First-principles data

Compound & Symmetry & Case & Method & Remark & Result \\
\hline
trigonal Ca$_2$PbI$_6$ & P$\bar{3}$1m, No. 162 & neutral interstitial O (O$_{i}$), 27-atom cell & r2SCAN+D3(BJ) & - & largest shift of a host atom 0.874 Å \\
triclinic CaSb$_2$F$_{12}$ & P$\bar{1}$, No. 2 & - & r2SCAN+D3(BJ) & - & volume 14.5 Å³ per atom \\
monoclinic MoTaNbAlC$_3$ & Pm, No. 6 & - & r²SCAN & - & volume 11.6 Å³ per atom \\
tetragonal U$_3$Si (101) surface & I4/mcm, No. 140 & 4.8 Å film & HSE & doubtful: it includes the strain energy of another functional's geometry & surface energy 1.67 J/m² \\